DFT results

crystal & symmetry & case & method & result \\
\hline
orthorhombic HfSn$_{3}$O$_{8}$ & Pmmm & - & r2SCAN meta-GGA & a-axis lattice constant 3.201 Å; b 6.756 Å; unit-cell edge length c 6.784 Å; density 7.500 g/cm3; mean nearest-neighbor separation 2.066 Å \\
YNiB2 & Amm2 & - & r2SCAN meta-GGA & a-axis lattice constant 3.828 Å; b 4.792 Å; unit-cell edge length c 5.944 Å; density 5.154 g/cm3; mean nearest-neighbor separation 1.967 Å; shortest Y–X distance (X in the first shell) 2.722 Å \\
LiIn2SbTe2 & I-4m2 & +1.5% biaxial strain in the (110) plane & HSE06 hybrid DFT & a-axis lattice constant 4.560 Å; unit-cell edge length c 19.77 Å; density 4.960 g/cm3; mean nearest-neighbor separation 2.802 Å; shortest Li–X distance (X in the first shell) 2.783 Å; longest Li–neighbour distance in the first coordination sphere 2.783 Å \\
tetragonal Ba$_{2}$O & P4/nmm & - & r2SCAN meta-GGA & a-axis lattice constant 5.106 Å; unit-cell edge length c 9.601 Å; density 3.856 g/cm3; mean nearest-neighbor separation 2.527 Å \\